cubic AgNi4La (F-43m) was studied in r2SCAN + spin-orbit coupling, where its spin magnetization equals 0.19 T.
Within r2SCAN meta-GGA, rhombohedral Ga4Pd2MgSr (R-3m) is found to have a ρλ product along the least favorable axis of 31.8 ×10⁻¹⁶ Ω m².